Calculations on an O atom (neighbours Ga at 1.87 Å (which has 4 O), Ga at 1.90 Å (5 O), Ga at 1.92 Å (4 O); 2.57 Å from the defect) at interstitial H (charge -1; as H on metal; nearest metals Ga at 1.7 Å, Zn at 1.7 Å, Ga at 3.0 Å, Ga at 3.1 Å and Ga at 3.2 Å) in amorphous Ga-Zn-O with Ga:Zn = 5:1 with DFT-r2SCAN (remark: not checked against measurements; a learned potential made the glass; usually not the lowest form at this charge; includes a lasting rearrangement of the glass; without the cell's charged background, about 0.2 eV higher per unit of positive charge; with the core hole its sign may differ) yield an O 1s XPS binding energy shift (initial-state approximation) referenced to the mean of all O sites in the defect-free film of -0.04 eV and an initial-state O 1s core-level shift (CLS) from the same atom's binding energy in the pristine structure of -0.48 eV. Calculations on the reaction Ga(C2H5)3(g) + H* → Ga(C2H5)2* + C2H6(g) (exchange with a surface group; the molecule's C atom bonds to the surface group's H atom, and the rest of the molecule stays on the surface) at a surface P atom on H-covered GaP(001)-2×2 (one H on each dimer, 1.18 nm² cell) with rev-vdW-DF2//r²SCAN+rVV10 (remark: not checked against measurements; includes a rearrangement after desorption) yield a product desorption energy of -0.09 eV. With r²SCAN + Landauer transport, we obtain for Sc at the Σ7 (321) symmetric tilt boundary with a [$\bar{1}$11] tilt axis in bcc molybdenum (replacing Mo, 5.38 solute atoms per nm²) (remark: this method missed its lab check on pure metals' clean boundaries; the solute changed the boundary's structure; may not be converged) an impurity-induced excess boundary resistance (resistance × area) of 0.169 fΩ m², a resistance–area product (RA) of 0.936 fΩ m², an average reflection probability R of 52.7 % and an area-normalized Landauer conductance of 0.5634 ×10¹⁵ S/m². With ωB97M-V/C-PCM//B3LYP-D4, we obtain for the aqueous cleavage of the Si-H bond of Si(OSiH3)2(SiH3)-H (a cluster model of silicon's native oxide) by HF with H3O⁺ (3 extra explicit H2O, [preassociated etchant] = 1 M, associative mechanism) (remark: this method missed its lab check; the change with temperature is unreliable) a base-10 logarithm of the per-bond Eyring rate in s⁻¹ at 80 °C and a pre-associated etchant concentration of 1 mol L⁻¹ of -2.9. With harmonic transition-state theory on r²SCAN+rVV10//rev-vdW-DF2, we obtain for the reaction CH2N* → CH2* + N* on Al-terminated Ni2Al3(10-11) (remark: the same calculation in rev-vdW-DF2 missed its lab check on barriers; a structure isn't fully relaxed) a log10 of the forward rate constant in s⁻¹ at 200 °C of 4.2, a log10 of the forward rate constant in s⁻¹ at 300 °C of 5.9, a log10 of the forward rate constant in s⁻¹ at 400 °C of 7.1 and a 300 °C reverse rate constant per site at unit coverages, log10(k/s⁻¹) of -6.5. Calculations on the Si-N cleavage reaction in silicon nitride wet etching by aqueous NH$_{2}$O⁻ (model cluster Si(NHSiH$_{3}$)$_{3}$-NH$_{2}$) (associative pathway, 3 additional explicit waters, etchant concentration 1 mol/L) with PBE0-D3(BJ)/SMD//B3LYP-D4 (remark: this method missed its lab check) yield an Int3 adduct free energy vs. free reactants (25 °C) of 36.2 kJ/mol, a ΔG(isolated reactants → Si–N cleavage TS4) at 25 °C of 40.8 kJ/mol and a Gibbs free energy change from the separated reactants to the product complex at 25 °C of -19.1 kJ/mol. With r²SCAN with half a core hole, we obtain for an O atom (neighbours Zn at 1.95 Å (which has 4 O), Zn at 2.00 Å (4 O), Zn at 2.02 Å (4 O), In at 2.13 Å (5 O)) in amorphous In-Zn-O with In:Zn = 1:1 (defect-free, melt-quenched sample 7, broadened by 1 eV, energy scale aligned to the experimental peak of ZnO) (remark: not checked against measurements; a learned potential made the glass) an O K-edge XANES peak height (absolute cross section, peak 1 of 4) of 1.07 Mb, an absolute height of the 2nd of 4 peaks in the oxygen K-edge absorption spectrum of 0.96 Mb, an O K-edge NEXAFS cross section at the 3rd of 4 maxima of 0.97 Mb and a σ$_{peak}$ (O K-edge, peak 4 of 4) of 0.52 Mb. Calculations on one scandium atom on an unsupported hexagonal BN monolayer with a 21.8° tilt boundary of five- and seven-membered rings, with N-N bonds with HSE06+rVV10 on r²SCAN+rVV10 geometries (remark: the same calculation in r2SCAN+rVV10 missed its lab check) yield an E$_{sheet}$ + E$_{free}$ atom − E$_{sheet}$+atom at the most stable site of 3.13 eV and a most favourable site energy, adatom on the perfect sheet taken as zero of -2.84 eV.